Compound; Space group; Method; Result
CaNiP2O7; P-1, #2; PBE+U; formation energy per atom -2.74 eV/atom
CaLaCo2O6; Fm-3m; GGA-PBEsol; calculated band gap 0.00 eV